First-principles data

Formula, Case, Theory, Remark, Result
a parallel bilayer of CdI2-type ZnBr2 on SnS2 in AbC AbC stacking, "sites lettered from the bottom, anions in capitals, strained to a common lattice", HSE06-D3(BJ) on r2SCAN+rVV10 geometries, not checked against measurements, "out-of-plane potential difference (top minus bottom, in vacuum) 80.9 mV"
a bilayer of WSSe (S-W-Se from the bottom) on WSSe (Se-W-S from the bottom) in AbA BcB stacking, "at +4% biaxial strain, sites lettered from the bottom, anions in capitals", HSE06-D3(BJ) on r2SCAN+rVV10 geometries, not checked against measurements, "out-of-plane potential difference (top minus bottom, in vacuum) -67.2 mV"
"SnSSe stacked AbC BaC on a SnS2 layer, its S side down and Se side up (S-Sn-Se)", "stacking listed bottom to top, anions in uppercase, layers strained to a common in-plane lattice constant", HSE06-D3(BJ) on r2SCAN+rVV10 geometries, not checked against measurements, "out-of-plane potential difference (top minus bottom, in vacuum) 308.8 mV"
bilayer of α-In2Se3-type In2Te3 (fourfold side down) midway between AbBcA BcCaB and AbBcA CaAbC stacking, "bottom-up stacking notation, uppercase anions", rev-vdW-DF2, "not checked against measurements; rough, as the gap is nearly or fully closed; a layer's own planes slip at some shifts, so it may keep its form only by symmetry", "out-of-plane potential difference (top minus bottom, in vacuum) -1367.9 mV"
PtSSe (Se-Pt-S from the bottom) on PtSe2 bilayer in AbC CbA stacking, "stacking listed bottom to top, anions in uppercase, layers strained to a common in-plane lattice constant", HSE06-D3(BJ) on r2SCAN+rVV10 geometries, not checked against measurements, "out-of-plane potential difference (top minus bottom, in vacuum) -760.4 mV"
a parallel bilayer of CdCl2 on GaSe in AbbA AbC stacking, "sites lettered from the bottom, anions in capitals, strained to a common lattice", optB86b-vdW, not checked against measurements, "out-of-plane potential difference (top minus bottom, in vacuum) 13.7 mV"
"AbA Ba-stacked BP on WSSe, with the WSSe atomic planes S, W, Se from the bottom up", "stacking listed bottom to top, anions in uppercase, layers strained to a common in-plane lattice constant", rev-vdW-DF2, not checked against measurements, "out-of-plane potential difference (top minus bottom, in vacuum) 790.3 mV; rigid-layer shear mode frequency 12.6 cm^-1; LB mode frequency (rigid-layer approximation) 52.0 cm^-1"
bilayer of GaSe-type Ga2SSe (S-Ga-Ga-Se from the bottom) in AbbA AbbA stacking, "bottom-up stacking notation, uppercase anions", HSE06-D3(BJ) on r2SCAN+rVV10 geometries, not checked against measurements, "out-of-plane potential difference (top minus bottom, in vacuum) 446.8 mV"
bilayer of GaSe-type GaInS2 (S-Ga-In-S from the bottom) on GaSe in AbbA AbbA stacking, "stacking listed bottom to top, anions in uppercase, layers strained to a common in-plane lattice constant", optB86b-vdW, not checked against measurements, "out-of-plane potential difference (top minus bottom, in vacuum) -310.6 mV"
antiparallel bilayer of CdI2-type ZnCl2 on GaS in AbbA CbA stacking, "stacking listed bottom to top, anions in uppercase, layers strained to a common in-plane lattice constant", HSE06-D3(BJ) on r2SCAN+rVV10 geometries, not checked against measurements, "out-of-plane potential difference (top minus bottom, in vacuum) 78.0 mV"
"HfSSe stacked AbC BaC on a HfSe2 layer, its S side down and Se side up (S-Hf-Se)", "stacking listed bottom to top, anions in uppercase, layers strained to a common in-plane lattice constant", rev-vdW-DF2, not checked against measurements, "out-of-plane potential difference (top minus bottom, in vacuum) -67.4 mV; rigid-layer shear mode frequency 11.8 cm^-1; LB mode frequency (rigid-layer approximation) 28.1 cm^-1"
parallel-stacked CdCl2 on top of ZrSe2 with AbC CaB stacking, "stacking listed bottom to top, anions in uppercase, layers strained to a common in-plane lattice constant", optB86b-vdW, not checked against measurements, "out-of-plane potential difference (top minus bottom, in vacuum) 94.0 mV"